{"compound": "PtIr", "space_group": "I41/amd", "method": "PBEsol", "formation energy per atom [eV/atom]": 0.1}
{"compound": "TiPdPb", "space_group": "F-43m", "method": "SCAN+rVV10", "formation energy per atom [eV/atom]": -0.5}